With rev-vdW-DF2, we obtain for a sheet of Bi2S3 (two layers, parallel, S over Bi) an electron affinity (EA) of 5.50 eV. Calculations on zinc blende gallium(III) antimonide with DFT-PBEsol yield a bulk modulus B of 51 GPa. Experimentally, it has a bulk modulus of 56.4 GPa. With rev-vdW-DF2, we obtain for a sheet of TaS2 (two layers, parallel, S over Ta) a D(E) averaged from about 0.2 eV below to about 0.2 eV above EF of 0.744 states/eV per atom. With HSE06@PBE, we obtain for BaSrHfZrO6 (P4mm) (1 + 1 superlattice) a calculated Eg of 5.27 eV.